Q: What does DFT-LDA give for Ta2RuN3 [P-6]?
A: The density is 12.88 g/cm³, the mean distance to the nearest neighbour is 2.034 Å, the lattice constant a is 5.074 Å, the lattice constant c is 2.920 Å and the mean distance from the Ru site to its 6 nearest neighbours is 2.161 Å.

Task: estimate the rev-vdW-DF2 result for MnAsTe3 [C2/m, #12].
Answer: density 6.246 g/cm³, mean distance to the nearest neighbour 2.630 Å, lattice constant a 7.140 Å, lattice constant b 12.02 Å, lattice constant c 6.720 Å and β of the conventional cell 109.0 °

Q: What does r2SCAN meta-GGA give for ordered In0.5Ga0.125Sc0.375N [P3m1, #156]?
A: The density is 5.488 g/cm³, the mean distance to the nearest neighbour is 2.093 Å, the lattice constant a is 3.502 Å, the lattice constant c is 22.10 Å and the mean distance from the Sc site to its 4 nearest neighbours is 2.103 Å.

Q: What does DFT (PBE) give for bcc K?
A: The density is 0.882 g/cm³.
In experiments on it, the density is 862 kg/m³, or 0.862 g/cm³ (293 K).

Task: estimate the DFT (PBEsol) result for V3Se4 [C2/m, #12] (spins alternating (010) planes).
Answer: density 6.515 g/cm³ and mean distance to the nearest neighbour 2.455 Å

Task: estimate the DFT (PBEsol) result for GdRu2Pb2 [I4/mmm, #139].
Answer: density 11.48 g/cm³, mean distance to the nearest neighbour 2.790 Å, lattice constant a 4.516 Å, lattice constant c 10.98 Å and mean distance from the Pb site to its 5 nearest neighbours 2.662 Å

Q: What does DFT (PBEsol) give for Cd3SeTe2 [P3m1] (P3m1 order with 17% unlike pairs)?
A: The density is 5.834 g/cm³, the mean distance to the nearest neighbour is 2.723 Å, the lattice constant a is 4.481 Å and the lattice constant c is 21.98 Å.

Task: estimate the DFT (PBEsol) result for Al2GaP3 [Cm, #8].
Answer: density 2.946 g/cm³, mean distance to the nearest neighbour 2.362 Å, lattice constant a 6.688 Å, lattice constant b 11.58 Å, lattice constant c 6.688 Å and β of the conventional cell 109.5 °